First-principles data

## bare AlN (10-10) surface, reaction N2H4(g) → NH2* + NH2* (dissociative adsorption; NH2 goes to the Al atom and NH2 to the N atom) at two top atoms that face each other across a trough (bare Al and bare N), 1.23 nm² cell
r²SCAN+rVV10 results
TS bond length of the new N-Al bond: 1.96 Å
N–N separation in the transition state (bond formed in the reaction): 2.03 Å
N-N distance at the transition state (a bond that the reaction breaks): 1.97 Å
lower bound on the magnitude of the TS imaginary frequency: 362 cm-1